[rev-vdW-DF2] pristine Mo(110) slab, band of the symmetric C-H stretch of CH3 bonded to Si (one mode per cell) at the reacting site before the step F* + SiMe3* → SiMe3F (earlier: SiMe3F dissociates at its bond to F), cell covering 1.1 square nanometres: d_avg of the bonds involved in the stretching mode = 1.104 angstrom
[r2SCAN+rVV10] (0001) face of beta-Si3N4 carrying 6.0 NH2 sites and 6.0 NH sites per nm², band of the Si-N stretch of NH2 bonded to Si (mixed with the motion of the slab's own bonds; 9 modes per cell), cell covering 1.5 square nanometres: d_avg of the bonds involved in the stretching mode = 1.728 angstrom, Cartesian IFC between the bonded atoms in the bond direction = 20.2 eV/Å², contribution of the assigned motion to the band = 78 %
[r2SCAN+rVV10] α-cristobalite SiO2(101) with 4.9 single silanols per nm², band of the O-C stretch of CH3 bonded to O (the 2nd highest in wavenumber of 3 such; one mode per cell) at the reacting site before the step O-Hf(OMe)3* + H2S → O-Hf(OMe)2(SH)* + MeOH (earlier: Hf(OMe)4 monomer binds at O-H and loses OMe as MeOH), 1.6 nm² cell: d_avg of the bonds involved in the stretching mode = 1.415 angstrom, Cartesian IFC between the bonded atoms in the bond direction = 21.3 eV/Å²
[PBEsol] hydroxylated wz-ZnO(0001) with 5.6 OH per nm² in bridging positions, band of the Zn-O stretch of O bonded to Mo and Zn (2 modes per cell) at the reacting site after the step O-H* + MoO2Cl2 → O-MoO2Cl* + HCl, cell covering 1.1 square nanometres (remark: the slab has an unscreened polarization field; the product may have lower forms): d_avg of the bonds involved in the stretching mode = 1.972 angstrom
[PBEsol] otherwise H-covered Si(110), band of the symmetric As-H stretch of AsH2 bonded to Ge (mixed with the Si-H stretch of SiH bonded to three Si; one mode per cell) at the reacting site after the step AsH3(g) → AsH2* + H* (at two bonded surface atoms (bare Ge and bare Ge)), 1.3 nm² cell (remark: the product may have lower forms): d_avg of the bonds involved in the stretching mode = 1.534 angstrom
[r2SCAN+rVV10] hydroxylated hexagonal La2O3(0001), with 10.0 OH per nm², band of the O-H stretch of weakly hydrogen-bonded OH bonded to Hf and two La (one mode per cell) at the reacting site after the step O-H* + O-HfCl3* → (O)2HfCl2* + HCl (earlier: HfCl4 binds at O-H and loses Cl as HCl), 1.2 nm² cell (remark: one of several forms of this termination; the product may have lower forms): d_avg of the bonds involved in the stretching mode = 0.968 angstrom, Cartesian IFC between the bonded atoms in the bond direction = 46.9 eV/Å², H-bond contact distance between H and O = 2.29 angstrom
[rev-vdW-DF2] hydroxylated (-111) face of monoclinic-phase HfO2 with singly coordinated OH at 2.3 nm⁻² and bridging OH at 2.3 nm⁻², band of the symmetric Hf-O stretch of OH bonded to two Hf (mixed with the bend of OH bonded to two Hf; one mode per cell) at the reacting site after the step OH* + MeSO3H → O3SMe* + H2O, cell covering 1.3 square nanometres (remark: the product may have lower forms): d_avg of the bonds involved in the stretching mode = 2.146 angstrom
[rev-vdW-DF2] bare TiN(100), band of the Ti-O stretch of O bonded to Mo and Ti (the lower in wavenumber of 2 such; one mode per cell) at the reacting site after the step MoO2Cl2 → MoO2Cl* + Cl*, 1.2 nm² cell (remark: the product may have lower forms): d_avg of the bonds involved in the stretching mode = 2.022 angstrom
[PBEsol] bare Ru(0001), band of the C-H stretch of CH2 bonded to C and two Ru (the higher in wavenumber of 2 such; 2 modes per cell) at the reacting site after the step Et* → CH2=CH2* + H* (earlier: Et is adsorbed alone), 1.0 nm² cell (remark: the product may have lower forms): d_avg of the bonds involved in the stretching mode = 1.099 angstrom
[rev-vdW-DF2] pristine Ir(111) slab, band of the symmetric N-C stretch of CH3 bonded to N (4 modes per cell) at the reacting site after the step Hf(NMe2)4 → Hf(NMe2)3* + NMe2*, cell covering 1.0 square nanometres (remark: the product may have lower forms): d_avg of the bonds involved in the stretching mode = 1.468 angstrom
[PBEsol] amorphous InGaZnO4 with 6.9 OH per nm², band of the O-H stretch of weakly hydrogen-bonded OH bonded to Ga (one mode per cell) at the reacting site after the step O-H* + AlMe3 → O-AlMe2* + CH4, 1.2 nm² cell (remark: one small patch, and a learned potential made the glass; the product may have lower forms): d_avg of the bonds involved in the stretching mode = 0.978 angstrom
[PBEsol] pristine Rh(111) slab, band of the C-C stretch of CH bonded to two C and Ru (the higher in wavenumber of 2 such; 2 modes per cell) at the reacting site after the step RuCp2 → Ru(C5H5)* + C5H5*, cell covering 1.0 square nanometres (remark: the product may have lower forms): d_avg of the bonds involved in the stretching mode = 1.430 angstrom